When CaAg2PbSSe3 (space group P1) (at 0.5 GPa) is calculated with DFT-PBEsol, the cell length a is 5.892 Å, the unit-cell edge length b is 6.160 Å, the c-axis lattice parameter is 6.248 Å, the theoretical density is 6.317 g/cm3, the nearest-neighbor distance averaged over all atoms is 2.578 Å and the shortest Se nearest-neighbour distance is 2.536 Å.
We ran non-SCC DFTB+LJ (tight binding) on C4H12Si (space group Pnma) (at 4 GPa) (remark: doubtful) and found that its conduction-band effective mass is 6.89 mₑ.
We ran r2SCAN+D3(BJ) on C4H10N2O2 (space group Pnma) (+1.6% biaxial strain in the (100) plane, other dimensions held) and found that its hole conductivity effective mass (directional harmonic mean) is 3.346 mₑ.
We ran DFT-PBEsol on AgNiIn2 (space group P3m1) and found that its density of states within about 0.2 eV of the Fermi energy is 0.521 states/eV per atom.